{"formula": "hexagonal Zr-Pt-Ga compound ZrPtGa", "sg": "P-62m", "xc": "r²SCAN", "remark": "not checked against measurements; the lattice has imaginary phonons at 295 K in one or more functionals", "ballistic conductance per unit area across the (0001) plane [×10¹⁵ S/m²]": 0.528, "ballistic conductance per unit area across the (10-10) plane [×10¹⁵ S/m²]": 0.0660, "ballistic conductance per unit area across the (11-20) plane [×10¹⁵ S/m²]": 0.0655, "ballistic conductance per unit area across the (10-11) plane [×10¹⁵ S/m²]": 0.456, "orientation-averaged ballistic conductance per unit area [×10¹⁵ S/m²]": 0.270}